A Zn atom (neighbours O at 1.92, 1.99, 2.01 and 2.01 Å; H at 1.76 Å; nearest metal Zn at 2.79 Å; 1.76 Å from the defect) at interstitial H (charge 0; as H on metal; nearest metals Zn at 1.7 Å, Zn at 1.8 Å, In at 2.4 Å, Zn at 2.5 Å and In at 3.2 Å) in amorphous InGaZnO$_{4}$ (a-InGaZnO$_{4}$) was studied in LAK on r2SCAN geometries (remark: a learned potential made the glass; the isotropic part lacks core polarization; this form is never the stable one in HSE06), where its A$_{iso}$(⁶⁷Zn) equals -42.9 MHz, its principal ⁶⁷Zn hyperfine coupling constant of smallest magnitude equals -26.4 MHz, its ⁶⁷Zn hyperfine coupling A$_{yy}$ (intermediate-magnitude principal value) equals -45.9 MHz and its ⁶⁷Zn hyperfine principal value (largest in magnitude) equals -56.5 MHz.